{"formula": "amorphous In-Ga-Zn-O (In:Ga:Zn = 1:1:4)", "case": "12 In atoms, no defects, quench #2", "xc": "r2SCAN with semicore states", "remark": "such values missed their lab check, which had only other elements; a learned potential made the glass", "mean absolute ¹¹⁵In quadrupolar coupling constant C_Q over all sites [MHz]": 207, "mean absolute ¹¹⁵In C_Q of the 5 InO5 sites [MHz]": 230, "mean absolute ¹¹⁵In C_Q of the 7 InO6 sites [MHz]": 190}
{"formula": "underdense amorphous InGaZnO4 of density 4.75 g/cm³", "case": "24 In atoms, no defects, quench #2", "xc": "r2SCAN with semicore states", "remark": "such values missed their lab check, which had only other elements; a learned potential made the glass", "mean absolute ¹¹⁵In quadrupolar coupling constant C_Q over all sites [MHz]": 232, "mean absolute ¹¹⁵In C_Q of the 4 InO4 sites [MHz]": 211, "mean absolute ¹¹⁵In C_Q of the 15 InO5 sites [MHz]": 222, "mean absolute ¹¹⁵In C_Q of the 5 InO6 sites [MHz]": 279}